Computed values

DD-r2SCANH gives Mg2NF (R-3m) a computed bandgap of 3.31 eV.
r2SCAN+D3(BJ)-ATM gives Sr8N4Se (F-43m) a hole eff. mass (directional harmonic avg.) of 0.847 m0.
DFT-r2SCAN predicts that Sc2AgAl (P4/mmm) (on the lattice of Sc2CuAl) has a computed bandgap of 0.00 eV.
DFT-HSE06 predicts that bixbyite indium sesquioxide (+1.2% isotropic strain within the (001) plane) has a computed minimum direct band gap of 2.522 eV. In experiments on unstrained In2O3 (Ia-3), the band gap is 2.6 eV.
DFT-r2SCAN gives TiMo7 (P4/mmm) (-2% isotropic strain within the (001) plane) an atomic volume of 15.2 Å^3/atom.
DFT-r2SCAN predicts that Co2AlSi2 (P-3m1) (+3% (0001) biaxial strain, out-of-plane dimension fixed) has a N(E) within ~0.2 eV of E_F of 0.328 states/eV per atom, an elastic strain energy of 27.63 meV atom⁻¹ and a mean in-plane stress σ_∥ (positive = tensile) of 11.31 GPa.
DFT-r2SCAN predicts that Ca2AuCu (P4/mmm) has a resistivity ρ at 300 K of 12.7 micro-ohm cm.
DFT-r2SCAN gives Ba2Cu2STeSe (Cm) (+2% (001) biaxial strain, out-of-plane dimension fixed) (remark: without LO-TO splitting) a highest Γ-point phonon frequency of 240 1/cm.
DFT-r2SCAN predicts that TiW2Sb (P42/mmc) has an ab-plane electron-phonon resistivity at 300 K of 25.61 micro-ohm cm, a 300 K lattice-scattering resistivity along c of 47.98 micro-ohm cm, an electron-phonon coupling constant λ of 0.532 and an electron MFP at 300 K of 4.460 nm.
SevenNet-l3i5+D3(BJ) (machine-learned potential) gives stannite Cu2CdSiTe4 (I-42m) (remark: without LO-TO splitting) a highest Γ-point phonon frequency of 355 1/cm.
M08-SO predicts that Ga2B4As3Sb3 (P3m1) (+2% isotropic strain within the (0001) plane) has a computed bandgap of 2.87 eV.
MACE-MPA-0+D3(BJ) (machine-learned potential) predicts that PbZn3Te4 (R3m) (on the lattice of HgZn3Te4) (remark: without LO-TO splitting) has a highest Γ-point phonon frequency of 203 1/cm.
DFT-PBEsol predicts that Ba3In4O9 (R-3) (lattice fixed to that of Ba3Sc4O9) has a min. optical phonon freq. at Γ (imag. as negative) of -114.0 1/cm, a direction-averaged optical dielectric constant of 4.706, a static refractive index n(0) averaged over directions of 2.169 and a birefringence Δn (n_e − n_o) of 0.051.
DFT-r2SCAN predicts that NbTaMo4 (Cmmm) (+4.5% [100]/[001] shear strain) has a N(E) within ~0.2 eV of E_F of 0.418 states/eV per atom, an elastic strain energy of 16.00 meV atom⁻¹ and a shear stress τ of 6.823 GPa.
r2SCAN+SOC gives YPt5 (F-43m) a N(E) within ~0.2 eV of E_F of 0.808 states/eV per atom.
DFT-PBEsol gives TiNi2 (Cmcm) (-1% [010] uniaxial strain) (remark: without LO-TO splitting) a highest Γ-point phonon frequency of 291 1/cm.
r2SCANh gives RbNaTiO3 (Cmcm) an atomic volume of 14.8 Å^3/atom.
r2SCANh gives CdZn4SeTe4 (R3m) a computed bandgap of 1.36 eV.
SCAN+rVV10 gives MgRh5 (R32) an atomic volume of 13.7 Å^3/atom.
DFT-PBEsol gives Cd2Zn5O7 (R3m) an enthalpy of formation of -1.30 eV/atom.
DFT-PBEsol gives Ag2CuZn (P4mm) a ρ_calc of 9.848 g/cm3, a mean nearest-neighbor separation of 2.591 Å, a lattice constant a of 2.901 Å, a lattice parameter c of 6.904 Å and an average distance from the Ag site to its 12 nearest neighbors of 2.821 Å.
GLLB-SC predicts that HgZn3Te4 (Pmm2) has a hole eff. mass (directional harmonic avg.) of 0.170 m0.
AFQMC predicts that BaCa2PSb (P4mm) has a cohesive energy per atom of 3.554 eV/atom.
DFT (LDA) predicts that Ta2TiSi3C6 (P3m1) (+3.6% [0001]/[11-20] shear strain) has a N(E) within ~0.4 eV of E_F of 0.317 states/eV per atom.